With DFT-r2SCAN, we obtain for CoSi2 in Fm-3m (fluorite-type structure, in shear on (111) along [1-10], other stresses relaxed) (remark: past the first instability in r2SCAN) a volume strain ε_V under 14% applied shear strain of 0.3 %, a volume strain ε_V under 17.5% applied shear strain of 0.2 %, a volume strain ε_V under 21% applied shear strain of 0.2 %, a volume strain ε_V under 24.5% applied shear strain of 0.1 %, a volume strain ε_V under 28% applied shear strain of -0.2 % and a volume strain ε_V under 31.5% applied shear strain of -0.2 %.
With DFT-r2SCAN, we obtain for vanadium carbide in Fm-3m (in tension along [100], other stresses relaxed) (remark: past the first instability in r2SCAN) a ΔV/V_0 at 20% tensile strain of 13.8 % and a ΔV/V_0 at 22.5% tensile strain of 15.6 %.
With DFT-r2SCAN, we obtain for sodium chloride in Fm-3m (in tension along [111], other stresses relaxed) a ΔV/V_0 at 1% tensile strain of 0.4 %, a ΔV/V_0 at 2.5% tensile strain of 1.1 %, a ΔV/V_0 at 5% tensile strain of 2.4 %, a ΔV/V_0 at 7.5% tensile strain of 3.8 %, a ΔV/V_0 at 10% tensile strain of 5.2 % and a ΔV/V_0 at 12.5% tensile strain of 6.7 %.
With DFT-r2SCAN, we obtain for niobium trialuminide in I4/mmm (D022 structure, under a constant hydrostatic pressure of 8 GPa, in tension along [001], other stresses relaxed, stress and strain counted from the hydrostatic state) a ΔV/V_0 at 15% tensile strain of 11.7 % and a ΔV/V_0 at 17.5% tensile strain of 13.7 %.
Calculations on tantalum trialuminide in I4/mmm (D022 structure, under a constant hydrostatic pressure of 8 GPa, in tension along [100], other stresses relaxed, stress and strain counted from the hydrostatic state) with DFT-r2SCAN (remark: past the first instability in r2SCAN) yield a ΔV/V_0 at 17.5% tensile strain of 1.4 %.
Calculations on NbN in Fm-3m (in tension along [211], other stresses relaxed) with DFT-r2SCAN (remark: in r2SCAN the structure is unstable, or nearly so, even before it's strained) yield a ΔV/V_0 at 27.5% tensile strain of 9.6 %.
Calculations on ordered Ir-for-Ti substitution (1 per 8 Ti sites) in titanium nitride in Fm-3m (neutral Ti7IrN8 cell of symmetry Fm-3m, in tension along [100], other stresses relaxed) with DFT-r2SCAN yield a ΔV/V_0 at 27.5% tensile strain of 17.0 %.
With DFT-r2SCAN, we obtain for boron nitride in P63mc (wurtzite structure, in shear on (10-10) along [-12-10], other stresses relaxed) a volume strain ε_V under 21% applied shear strain of 2.3 %, a volume strain ε_V under 22.8% applied shear strain of 3.0 % and a volume strain ε_V under 23.6% applied shear strain of 3.7 %.
With DFT-r2SCAN, we obtain for CaO in Fm-3m (in tension along [111], other stresses relaxed) (remark: past the first instability in r2SCAN) a ΔV/V_0 at 20% tensile strain of 15.6 %, a ΔV/V_0 at 22.5% tensile strain of 18.4 %, a ΔV/V_0 at 25% tensile strain of 21.3 %, a ΔV/V_0 at 27.5% tensile strain of 24.6 %, a ΔV/V_0 at 30% tensile strain of 28.1 % and a ΔV/V_0 at 32.5% tensile strain of 31.5 %.
Calculations on Ru in Fm-3m (in uniaxial strain normal to (100), lateral lattice held) with DFT-r2SCAN (remark: run without spin, though a magnetic state lies lower at the highest stress; past the first instability in r2SCAN) yield a ΔV/V_0 at 27% tensile strain of 27.0 %, a ΔV/V_0 at 30% tensile strain of 30.0 % and a ΔV/V_0 at 33% tensile strain of 33.0 %.
Calculations on indium nitride in P63mc (wurtzite structure, in tension along [0001], other stresses relaxed) with DFT-r2SCAN yield a ΔV/V_0 at 15% tensile strain of 9.5 %, a ΔV/V_0 at 16.3% tensile strain of 10.9 %, a ΔV/V_0 at 16.9% tensile strain of 11.6 %, a ΔV/V_0 at 17.5% tensile strain of 12.2 %, a ΔV/V_0 at 18.1% tensile strain of 13.0 % and a ΔV/V_0 at 18.8% tensile strain of 13.8 %.
With DFT-r2SCAN, we obtain for CoAl in Pm-3m (in compression along [100], other stresses relaxed) (remark: run without spin, though a magnetic state lies lower at the highest stress; past the first instability in r2SCAN) a relative volume change at 8% compressive strain of -3.9 %, a relative volume change at 10% compressive strain of -4.8 %, a relative volume change at 12% compressive strain of -5.8 %, a relative volume change at 14% compressive strain of -6.7 %, a relative volume change at 16% compressive strain of -7.4 % and a relative volume change at 18% compressive strain of -8.2 %.
With DFT-r2SCAN, we obtain for silicon carbide in F-43m (in compression along [110], other stresses relaxed) a relative volume change at 12% compressive strain of -9.4 %.
Calculations on silver in Fm-3m (in tension along [100], other stresses relaxed) with DFT-r2SCAN (remark: past the first instability in r2SCAN) yield a ΔV/V_0 at 12.5% tensile strain of 3.9 %, a ΔV/V_0 at 15% tensile strain of 5.0 %, a ΔV/V_0 at 17.5% tensile strain of 6.3 %, a ΔV/V_0 at 20% tensile strain of 7.7 %, a ΔV/V_0 at 22.5% tensile strain of 9.3 % and a ΔV/V_0 at 25% tensile strain of 10.9 %.
With DFT-r2SCAN, we obtain for ordered Pb-for-W substitution (1 per 16 W sites) in tungsten in Im-3m (neutral W15Pb cell of symmetry Pm-3m, in tension along [100], other stresses relaxed) a ΔV/V_0 at 1% tensile strain of 0.4 %, a ΔV/V_0 at 2.5% tensile strain of 1.0 %, a ΔV/V_0 at 5% tensile strain of 1.9 %, a ΔV/V_0 at 7.5% tensile strain of 2.6 %, a ΔV/V_0 at 10% tensile strain of 3.2 % and a ΔV/V_0 at 12.5% tensile strain of 3.6 %.
With DFT-r2SCAN, we obtain for AlN in F-43m (in tension along [100], other stresses relaxed) (remark: past the first instability in r2SCAN) a ΔV/V_0 at 22.5% tensile strain of 12.1 %, a ΔV/V_0 at 25% tensile strain of 14.2 %, a ΔV/V_0 at 27.5% tensile strain of 16.2 %, a ΔV/V_0 at 30% tensile strain of 18.5 %, a ΔV/V_0 at 32.5% tensile strain of 21.0 % and a ΔV/V_0 at 35% tensile strain of 23.6 %.
With DFT-r2SCAN, we obtain for boron arsenide in F-43m (in compression along [110], other stresses relaxed) a relative volume change at 22% compressive strain of -12.2 %.
Calculations on pentatungsten trisilicide in I4/mcm (W5Si3-type structure, in shear on (010) along [001], other stresses relaxed) with DFT-r2SCAN yield a volume strain ε_V under 21% applied shear strain of 2.1 %, a volume strain ε_V under 22.6% applied shear strain of 2.3 %, a volume strain ε_V under 24.5% applied shear strain of 2.7 % and a volume strain ε_V under 28% applied shear strain of 3.4 %.
With DFT-r2SCAN, we obtain for nickel monoaluminide in Pm-3m (in shear on (001) along [100], other stresses relaxed) a volume strain ε_V under 1.4% applied shear strain of 0.0 %, a volume strain ε_V under 3.5% applied shear strain of 0.1 %, a volume strain ε_V under 7% applied shear strain of 0.4 %, a volume strain ε_V under 10.5% applied shear strain of 0.9 %, a volume strain ε_V under 14% applied shear strain of 1.6 % and a volume strain ε_V under 17.5% applied shear strain of 2.4 %.
Calculations on iridium oxide in P42/mnm (rutile-type structure, in tension along [110], other stresses relaxed) with DFT-r2SCAN yield a ΔV/V_0 at 1% tensile strain of 0.7 %, a ΔV/V_0 at 2.5% tensile strain of 1.7 %, a ΔV/V_0 at 5% tensile strain of 3.4 %, a ΔV/V_0 at 7.5% tensile strain of 5.1 %, a ΔV/V_0 at 10% tensile strain of 6.9 % and a ΔV/V_0 at 12.5% tensile strain of 8.7 %.
With DFT-r2SCAN, we obtain for ordered Sn-for-Mo substitution (1 per 16 Mo sites) in molybdenum in Im-3m (neutral Mo15Sn cell of symmetry Pm-3m, in tension along [100], other stresses relaxed) a ΔV/V_0 at 15% tensile strain of 4.7 % and a ΔV/V_0 at 17.5% tensile strain of 4.8 %.
Calculations on vanadium disilicide in P6222 (C40 structure, in shear on (11-21) along [-12-1-3], other stresses relaxed) with DFT-r2SCAN yield a volume strain ε_V under 1.4% applied shear strain of 0.1 %, a volume strain ε_V under 3.5% applied shear strain of 0.2 %, a volume strain ε_V under 7% applied shear strain of 0.6 %, a volume strain ε_V under 10.5% applied shear strain of 1.2 %, a volume strain ε_V under 14% applied shear strain of 1.9 % and a volume strain ε_V under 17.5% applied shear strain of 2.8 %.
With DFT-r2SCAN, we obtain for Pt in Fm-3m (in shear on (110) along [1-10], other stresses relaxed) (remark: a lower, probably false magnetic state was set aside) a volume strain ε_V under 1.4% applied shear strain of 0.0 % and a volume strain ε_V under 3.5% applied shear strain of 0.0 %.
Calculations on GaP in F-43m (in shear on (111) along [11-2], other stresses relaxed) with DFT-r2SCAN yield a volume strain ε_V under 21% applied shear strain of -0.9 %, a volume strain ε_V under 24.5% applied shear strain of -1.3 %, a volume strain ε_V under 28% applied shear strain of -1.8 %, a volume strain ε_V under 31.5% applied shear strain of -2.4 %, a volume strain ε_V under 35% applied shear strain of -3.2 % and a volume strain ε_V under 38.5% applied shear strain of -3.9 %.
Calculations on molybdenum phosphide in P-6m2 (WC-type structure, in tension along [0001], other stresses relaxed) with DFT-r2SCAN (remark: past the first instability in r2SCAN) yield a ΔV/V_0 at 32.5% tensile strain of 6.3 %, a ΔV/V_0 at 35% tensile strain of 7.1 %, a ΔV/V_0 at 37.5% tensile strain of 7.7 %, a ΔV/V_0 at 40% tensile strain of 8.3 % and a ΔV/V_0 at 42.5% tensile strain of 8.9 %.
With DFT-r2SCAN, we obtain for tin in I41/amd (white-tin-type structure, in shear on (010) along [001], other stresses relaxed) a volume strain ε_V under 7.9% applied shear strain of 0.3 %, a volume strain ε_V under 8.8% applied shear strain of 0.5 % and a volume strain ε_V under 10.5% applied shear strain of 0.7 %.